DFT results

ZrMoAl6 [P4/mmm]; DFT (r2SCAN); wavelength (dip in reflectance) 550 nm; reflectance (dip in reflectance) 48 %
LuPdGe [Imm2]; DFT (r2SCAN); nearest neighbours (Pd–Ge) 2.52 Å; nearest neighbours (Lu–Pd) 2.90 Å; nearest neighbours (Lu–Ge) 2.93 Å